Computed values

With rev-vdW-DF2//r2SCAN+rVV10, we obtain for the reaction O-H* + Ru(acac)2(CO)2 → O-Ru(acac)(CO)2* + Hacac (Ru(acac)2(CO)2 = bis(acetylacetonato)dicarbonylruthenium) on amorphous SiO$_2$ with 4.1 OH per 100 Å² of surface (1.45 nm² cell) (remark: not checked against measurements; one patch of a glass that a learned potential made; the slab has a lower form) an adsorbed-product state energy with respect to the isolated reactants of -0.79 eV, a ΔE$_r$ for non-interacting reactants going to non-interacting products of 1.00 eV, a ΔE$_r$ for non-interacting reactants going to non-interacting products, with the surface annealed of 0.75 eV and a reaction energy for desorption of the gaseous product of 1.79 eV.
With harmonic transition-state theory on r2SCAN+rVV10//rev-vdW-DF2, we obtain for the surface step [AlH(acac)]_ads → [AlH]_ads + [acac]_ads on the Al/Co-terminated (110) facet of CoAl (acac: acetylacetonate) (remark: the same calculation in rev-vdW-DF2 missed its lab check on barriers; a much lower path may exist; an earlier saddle may be higher; the slab's lower magnetic state isn't used) a log10(k$_f$/s⁻¹) at 200 °C of -9.0, a log10(k$_f$/s⁻¹) at 300 °C of -5.4, a log10(k$_f$/s⁻¹) at 400 °C of -2.8 and a log10 of the backward rate constant in site⁻¹ s⁻¹ at 300 °C and unit coverages of 4.8.
Calculations on Ir on Ta's site in amorphous Ta2N (mean over sites) with RPBE on r2SCAN geometries (remark: not checked against measurements; a learned potential made the glass; other atoms move most in some hops; some hops don't start from their lowest state; sites were chosen for an easy hop of the host's atom) yield an E$_m$ (hop into adjacent Ta vacancy) of 0.57 eV.
With LAK + Landauer transport, we obtain for bcc Mo with interstitial C at its asymmetric 48.9° Σ51 grain boundary (1 $\bar{4}$ 0)/($\bar{1}$0 $\bar{2}$ 7) (site ranked 24 of 123 from the most stable by a learned potential, 0.81 solute atoms per nm²) (remark: the same calculation in r2SCAN missed its lab check on pure metals' clean boundaries) a segregation-induced change in GB specific resistance of 0.015 fΩ m², an AR of 1.08 fΩ m², a mean electron reflection probability for incidence from the (1 $\bar{4}$ 0) grain of 56.8 %, a mean electron reflection probability for incidence from the ($\bar{1}$0 $\bar{2}$ 7) grain of 54.8 % and a Landauer conductance per unit area of 0.5162 ×10¹⁵ S/m².
With rev-vdW-DF2, we obtain for HCO* → CH* + O* on the Si-terminated NbSi$_2$(10$\bar{1}$2) surface (remark: this method missed its lab check) a forward barrier E$_a$,fwd, referenced to the adsorbed reactant of 0.34 eV.
With r2SCAN meta-GGA, we obtain for the hafnium self-interstitial (Hf$_\text{i}$) in monoclinic HfO$_2$ (charge +4) (remark: such values missed their lab check) an O 1s initial-state CLS (binding-energy scale, perfect-crystal reference) of one atom at a distance of 2.4 Å from the defect centre of 1.16 eV, an initial-state O 1s core-level binding-energy shift relative to the perfect crystal (single atom 3.3 Å from the defect center, lower value of the 2 inequivalent sites at that distance) of 0.68 eV, an initial-state O 1s core-level binding energy shift relative to the pristine crystal for an atom 3.3 Å from the defect center (higher value of 2 inequivalent site types at that distance) of 0.80 eV, an O 1s initial-state CLS (binding-energy scale, perfect-crystal reference) of one atom at a distance of 4.0 Å from the defect centre of 1.29 eV and an O 1s initial-state CLS (binding-energy scale, perfect-crystal reference) of one atom at a distance of 4.3 Å from the defect centre of 1.25 eV.
With PBEsol on r2SCAN geometries, we obtain for Ti migration by the interstitial mechanism in TaN (P-6m2) (remark: not checked against measurements; a lower path may be missing) an E$_m$ in the (001) plane of 2.08 eV, an E$_m$ (3D), upper bound of 2.53 eV and a dissolution energy of Ti at the rate-limiting saddle point (reference: bulk titanium) of 12.89 eV.
Calculations on V_O near the a-HfO$_2$/a-InGaZnO$_4$ interface (0.0 Å into the amorphous HfO2 from interface 1, total charge +2, reaction: H in the O vacancy + H on a nearby anion → the vacancy + H2) with r2SCAN + transition-state theory with a kT/h prefactor (remark: one path at one site in one model; may include a change elsewhere in the stack; the products have a lower arrangement; not checked against measurements) yield a log10(k$_{reverse}$ [s⁻¹]) at 125 °C, incl. ZPE of 5.1 and a log10(k$_{reverse}$ [s⁻¹]) at 400 °C, incl. ZPE of 8.5.
Calculations on the reaction cyclo[CCCH(O)CHCHCH]* → CHCHCHCCCHO* on Ru(10-11) with harmonic transition-state theory on RPBE//rev-vdW-DF2 yield a log10(k$_f$/s⁻¹) at 200 °C of 6.0, a log10(k$_f$/s⁻¹) at 300 °C of 7.4, a log10(k$_f$/s⁻¹) at 400 °C of 8.3 and a 300 °C reverse rate constant, log10(k/s⁻¹) of -1.3.
With r2SCAN+rVV10, we obtain for polar orthorhombic (Pca21) HfO2 with Ga on 12.5% of the cation sites and Ta on 12.5% of the cation sites (stress-free, one quasi-random Hf24Ga4Ta4O64 cell, uniform polarization reversal with the polar and spacer layers swapping roles) (remark: this method missed its lab check; real films switch at far lower fields) an intrinsic E$_c$ from the steepest slope of the path (forward) of 12.0 MV/cm and a theoretical intrinsic coercivity from the steepest slope of the polarization-reversal path, backward of 8.6 MV/cm.
With r2SCAN meta-GGA, we obtain for Zn on Al's site next to interstitial H in α-Al2O3 (R-3c) (charge 0, C1 symmetry, local vibrational mode: the highest of 3, mainly a stretch of O-H) (remark: rough, as the stretch pulls hard on its neighbours) a H→D isotope shift of the defect's harmonic vibrational frequency of -864.6 cm⁻¹, a harmonic H/D frequency ratio with the defect's H replaced by D of 1.371 and a harmonic isotopic shift on replacing ¹⁶O with ¹⁸O at a site 0.99 Å from the defect's H of -10.8 cm⁻¹.
Calculations on AlI3 adsorbed on Al-terminated θ-CuAl2(001) precovered with 15.7 Al per nm² (1.46 nm² cell) with rev-vdW-DF2 (remark: an adsorbed state may be short-lived) yield a net Bader charge of the adsorbate of -1.00 e, a change in surface work function after adsorption of 0.32 eV and an ω$_{max}$ of the adsorbate (harmonic) of 334 cm⁻¹.